First-principles data

At the r2SCAN level, orthorhombic Sr₆Au(CN₂)₂N₃ (P2₁2₁2) shows a ratio of bulk to shear moduli (K/G) of 2.21, a longitudinal sound velocity v_L of 4.51 km s⁻¹, a S-wave velocity V_S of 2.39 km s⁻¹, a mean sound speed of 2.68 km s⁻¹, a characteristic Debye temperature Θ of 305 K and a κ_L,min of 0.76 W/m-K.
According to r2SCAN, hexagonal La₃Mg₃IrPt₂ (P-62m) has an optical dielectric constant (real part, 633 nm) of -7.5 and an imaginary dielectric function ε_2(633 nm) of 15.